| Compound | Symmetry | Case | Theory | Average outward displacement of the defect's nearest neighbors [Å] | Maximum displacement of a host atom from its unrelaxed position [Å] |
|---|---|---|---|---|---|
| RbAg3CdC6N6 | P312 | neutral C vacancy, 34-atom cell | r2SCAN | -0.518 | 0.657 |